DFT results

LiCdBO₃ (P1̄) by the Bethe-Salpeter equation for an X-ray absorption spectrum (on r²SCAN's bands) → cross-section at the first peak of the B K edge by the Bethe-Salpeter equation 8.80 Mb